Simulation summary

| Compound | Case | Theory | Remark | Vertical charge transition level above the GaN VBM (charge -1 → 0) [eV] | Lattice relaxation energy following the vertical -1 → 0 transition [eV] | Mass-weighted structural difference between the equilibrium geometries in charge states 0 and -1 [amu^½ Å] |
|---|---|---|---|---|---|---|
| interstitial H near the interface of HfO2 on GaN(0001) | 0.1 Å into the GaN from interface 2, the N face, (000-1), of GaN against HfO2, bonded to 1 N at charge +1, bonded to 2 Hf at charge -1 | HSE | one site in one model; a metastable level; the H stays a proton, with its electrons on the stack's own atoms; this method missed its lab check; includes rebonding | -0.13 | 2.13 | 8.0 |